Computed values

We ran GGA-PBEsol on PtAl2 [Fm-3m] (fluorite-type structure, in hydrostatic tension) (remark: past the first instability in r2SCAN) and found that its negative pressure −P at an average linear strain of 12% is 21.4 GPa, its negative pressure −P at an average linear strain of 14% is 21.6 GPa, its negative pressure −P at an average linear strain of 16% is 21.3 GPa and its negative pressure −P at an average linear strain of 18% is 20.4 GPa.